Formula & Space group & Case & Theory & Result \\
\hline
ordered TiPtNiIn₀.₅Al₀.₅ & P-4m2, No. 115 & -0.5% uniaxial deformation along [001] & r²SCAN & lowest zone-centre optic mode frequency (negative when imaginary) 60.12 cm-1 \\
ZnSnSb2 & I-42d & +2.4% biaxial strain in the (001) plane & DFT-LDA & cell volume per atom 30.8 Å³/atom \\